First-principles data

compound; symmetry; case; functional; remark; result
MgSc4Al5; P4/mmm; (110) surface, 8.9 Å film; DFT-r2SCAN; -; "mean distance to the closest neighbouring atom 2.903 Å; slab thickness d between the centres of the outermost atoms 8.086 Å; closest atom–atom distance 2.793 Å"
(0 1 0)-oriented orthorhombic PdIrSi2 surface; Pmc21; 6.1 Å film; DFT-r2SCAN; -; "mean distance to the closest neighbouring atom 2.390 Å; slab thickness d between the centres of the outermost atoms 4.937 Å; closest atom–atom distance 2.368 Å"
(1 0 0)-oriented tetragonal Pd2CaPAs surface; I4mm; 6.3 Å film; DFT-r2SCAN; -; "mean distance to the closest neighbouring atom 2.490 Å; slab thickness d between the centres of the outermost atoms 4.791 Å; closest atom–atom distance 2.310 Å"
(11-20)-oriented rhombohedral PtSrBaGe surface; R3m; 4.4 Å film; DFT-r2SCAN; -; "mean distance to the closest neighbouring atom 2.747 Å; slab thickness d between the centres of the outermost atoms 2.743 Å; closest atom–atom distance 2.469 Å"
(1 0 0)-oriented orthorhombic Zr3GeO surface; Cmcm; 5.3 Å film; DFT-r2SCAN; -; "mean distance to the closest neighbouring atom 2.324 Å; slab thickness d between the centres of the outermost atoms 4.019 Å; closest atom–atom distance 2.182 Å"
(0 0 1)-oriented tetragonal Nb4Ta surface; I4/m; 4.9 Å film; DFT-r2SCAN; -; "mean distance to the closest neighbouring atom 2.721 Å; slab thickness d between the centres of the outermost atoms 2.857 Å; closest atom–atom distance 2.717 Å"
AgCsBr2; -; (100) film, about 10 Å thick, with Cu for the outermost Ag; DFT-PBEsol; -; "mean distance to the closest neighbouring atom 2.755 Å; z_max − z_min of the atomic positions 7.833 Å; nearest-neighbor distance between a substituted site and the rest of the film 2.305 Å"
(1 1 0)-oriented orthorhombic NbK3Se2Te2 surface; Fmm2; 20.2 Å film; DFT-HSE06; -; "mean distance to the closest neighbouring atom 2.797 Å; slab thickness d between the centres of the outermost atoms 19.34 Å; closest atom–atom distance 2.353 Å"
(1 0 0)-oriented orthorhombic GaFe5 surface; Cmmm; 3.9 Å film; DFT-r2SCAN; -; "mean distance to the closest neighbouring atom 2.430 Å; slab thickness d between the centres of the outermost atoms 2.392 Å; closest atom–atom distance 2.383 Å"
V4SiSb2; I4/mcm; (101) surface, 10.5 Å film; DFT-r2SCAN; -; "mean distance to the closest neighbouring atom 2.478 Å; slab thickness d between the centres of the outermost atoms 9.498 Å; closest atom–atom distance 2.364 Å"
(10-11)-oriented rhombohedral V6Ta7 surface; R-3m; 4.3 Å film; DFT-r2SCAN; -; "mean distance to the closest neighbouring atom 2.517 Å; slab thickness d between the centres of the outermost atoms 3.154 Å; closest atom–atom distance 2.303 Å"
monoclinic SnTiHfS6; Cm; sheet, 1 layer; r2SCAN+D3(BJ); -; "mean distance to the closest neighbouring atom 2.468 Å; z_max − z_min of the atomic positions 3.031 Å; unit-cell parameter a 3.577 Å; lattice parameter b 18.70 Å"
rhombohedral RuAg2Br6; R-3; sheet, 2 layers; rVV10; -; "mean distance to the closest neighbouring atom 2.606 Å; z_max − z_min of the atomic positions 8.675 Å; average spacing between neighboring layers 5.732 Å"
MnSn4Te5; I4; (110) surface, 20.7 Å film; DFT-r2SCAN; not the ground state; "mean distance to the closest neighbouring atom 2.936 Å; slab thickness d between the centres of the outermost atoms 19.06 Å; closest atom–atom distance 2.776 Å"
(0 1 0)-oriented orthorhombic NiRb2S2 surface; Immm; 10.7 Å film; DFT-r2SCAN; -; "mean distance to the closest neighbouring atom 2.629 Å; slab thickness d between the centres of the outermost atoms 9.922 Å; closest atom–atom distance 2.249 Å"
(10-10)-oriented hexagonal SrKSb surface; P63/mmc; 10.0 Å film; DFT-r2SCAN; -; "mean distance to the closest neighbouring atom 3.269 Å; slab thickness d between the centres of the outermost atoms 8.435 Å; closest atom–atom distance 3.238 Å"